When the gas-phase dissociative ionization e⁻ + IrCl3(OH) → IrCl3 + OH⁺ + 2 e⁻ is calculated with r²SCAN-D4//ωB97X-D3(BJ) (remark: not checked against measurements), the thermochemical threshold at 0 K is 15.82 eV.

We ran LAK on r²SCAN geometries on an O atom (bonded to 1 In, 1 Ga and 2 Zn; 3.78 Å from the defect) at an O vacancy holding one H (charge -1; as H on metal; the missing O was bonded to 1 In, 1 Ga and 2 Zn; nearest metals Ga at 1.7 Å, Zn at 1.9 Å, In at 2.4 Å, Zn at 2.5 Å and Ga at 3.5 Å) in melt-quenched amorphous InGaZnO₄ (quench rate 3 K/ps) (remark: such values missed their lab check; a learned potential made the glass; it may ionize in a larger cell; metals trap two of the electrons, and in HSE06 such forms are almost never as stable as charge +1) and found that its NQCC C_Q for ¹⁷O is 2.36 MHz.

When an O atom (bonded to 2 Ga and 1 Zn at 1.82 to 2.00 Å) (the higher in coupling of 2 such) in a-InGaZnO (In:Ga:Zn = 1:3:2) (quenched sample no. 7, free of defects) is calculated with r²SCAN (remark: such values missed their lab check; a learned potential made the glass), the NQCC C_Q for ¹⁷O is 5.66 MHz and the quadrupolar asymmetry parameter ηQ is 0.39.

We ran HSE06 on r²SCAN geometries on an In atom (bonded to 5 O; 3.20 Å from the defect) at interstitial H (charge +1; as a hydroxyl; nearest metals In at 2.6 Å, In at 2.6 Å, In at 2.9 Å, In at 3.0 Å and In at 3.2 Å) in amorphous In₂O₃ (a-In₂O₃) (remark: such values missed their lab check, which had only other elements; a learned potential made the glass) and found that its nuclear quadrupole interaction constant C_Q(¹¹⁵In) is 239 MHz.

When wurtzite GaN alloyed with Er at 33.3% of the cation sites (zero pressure, one Ga₃₂Er₁₆N₄₈ SQS) is calculated with r²SCAN (remark: not checked against measurements), the unit-cell edge length a is 3.390 Å and the c is 5.306 Å.

When a surface Zr atom (bonded to 6 O, and to Cl of the adsorbate; 1.6 Å below the adsorbate-free surface's top heavy atom) beside reacted Cl2 (split into Cl (on Zr) and ClHO (with OH from the slab, on Zr)) on hydroxylated monoclinic ZrO2(-111), with 4.5 bridging OH per nm² (coverage 0.75 per nm²) is calculated with r²SCAN on r²SCAN+rVV10 geometries (remark: other products may be lower), the Bader charge on Zr in the ground state is 2.63 e and the Q_Bader of Zr (final state, incl. core-hole charge) is 2.68 e.

When the aqueous cleavage of the Si-N bond of SiF3-NHSiH3 (a cluster model of silicon nitride) by water (helped by NH4⁺) (3 extra explicit H2O, [etchant] = 1 M, associative pathway) is calculated with LC-ωPBE-D3(BJ)/SMD//B3LYP-D4 (remark: this method missed its lab check; ωB97M-V's Si-N barriers are far below those from measured etch rates), the Gibbs free energy barrier at 25 °C (largest rise from the reactants or any preceding minimum) is 34.4 kJ mol⁻¹ and the base-10 logarithm of the per-bond Eyring rate in s⁻¹ at 25 °C and an etchant concentration of 1 mol L⁻¹ is 6.8.

When an isolated system of one neutral lithium atom and one neutral indium atom (lowest-lying state found, measured from the free-atom dissociation limit) is calculated with scalar-relativistic CCSD(T) (remark: not checked against measurements), the E_int at R = 0.1 Å is 9840.9 eV, the E_int at R = 0.125 Å is 6782.9 eV, the E_int at R = 0.15 Å is 4934.2 eV, the E_int at R = 0.2 Å is 2931.4 eV, the E_int at R = 0.25 Å is 1891.5 eV and the E_int at R = 0.3 Å is 1260.1 eV.

When a Cl atom (in ClSi; bonded to Si; one of 2 alike) of reacted Si2Cl6 (split into 2 × ClSi (on Mo) and 4 × Cl (on Mo)) on clean Mo(110) surface (adsorbed at an areal density of 0.89/nm²) is calculated with PBEsol ΔSCF on r²SCAN+rVV10 geometries (remark: its lab check passed, but had no case like this; other products may be lower), the Cl 2p3/2 binding energy (referenced to the Fermi level, calibrated to one measured line) is 199.03 eV.

When an isolated system of one neutral carbon atom and one neutral lead atom (lowest electronic state found, head-on collision, vs. center-of-mass energy) is calculated with scalar-relativistic LDA (remark: not checked against measurements), the classical turning point at 300 eV is 0.674 Å, the classical turning point at 1000 eV is 0.4638 Å and the classical turning point at 3000 eV is 0.307 Å.

When the gas-phase reaction Fe(CO)4(PF3) → Fe(CO)3(PF3) + CO is calculated with CCSD(T)//PBE0-D3(BJ), the enthalpy of bond dissociation at 298 K is 180.7 kJ mol⁻¹.

When the 10-cation-layer free-standing (0001) slab of hexagonal wurtzite AlN (P63mc) ((2×2) surface cell of 33 Å², F⁻ added to the positive face and H⁺ to the negative face, 3 of each) is calculated with r²SCAN+rVV10 (remark: not checked against measurements), the bond length averaged over cation layer 7 counting inward from the face toward which the polarization points is 1.889 Å, the bond length averaged over cation layer 8 counting inward from the face toward which the polarization points is 1.890 Å, the bond length averaged over cation layer 9 counting inward from the face toward which the polarization points is 1.890 Å and the bond length averaged over cation layer 10 counting inward from the face toward which the polarization points is 1.876 Å.

We ran RPBE//rev-vdW-DF2 on an adlayer of C6H6 on Ru(10-15) (1.69 nm² cell) (remark: not checked against measurements; at best metastable in rev-vdW-DF2; a forced packing, past saturation) and found that its mean adsorption energy per adsorbate at 3.5 per nm² (negative values mean binding) is 0.53 eV.

We ran rev-vdW-DF2 on solid Zn(phen)(acac)2 (molecular crystal, space group Pbcn, 4 formula units per primitive cell) and found that its average length of the Zn–O bonds is 2.087 Å, its average length of the Zn–N bonds is 2.194 Å, its nearest H–H distance between neighbouring molecules is 2.09 Å, its closest intermolecular O···H contact is 2.40 Å, its closest intermolecular C···H contact is 2.77 Å and its closest intermolecular Zn···C contact is 4.14 Å.

We ran r²SCAN on the Sc-Pt-Ga compound ScPtGa (Pnma, orthorhombic) (crystal structure from r2SCAN, cell edges b, a, c in order of increasing length) and found that its ballistic-limit conductance per cross-sectional area, current crossing the (001) plane is 0.388 ×10¹⁵ S/m², its ballistic-limit conductance per cross-sectional area, current crossing the (100) plane is 0.646 ×10¹⁵ S/m², its ballistic-limit conductance per cross-sectional area, current crossing the (010) plane is 0.534 ×10¹⁵ S/m², its ballistic-limit conductance per cross-sectional area, current crossing the (110) plane is 0.613 ×10¹⁵ S/m², its ballistic-limit conductance per cross-sectional area, current crossing the (101) plane is 0.594 ×10¹⁵ S/m² and its ballistic-limit conductance per cross-sectional area, current crossing the (011) plane is 0.508 ×10¹⁵ S/m².

When Te-for-Se substitution in a freestanding 1T-phase SnSe₂ monolayer is calculated with HSE06, the q at EF = E_VBM + Eg/2 is 0.00 e, the most positive thermodynamically stable charge is 2 e and the lower end of the range of stable charges is 0.00 e.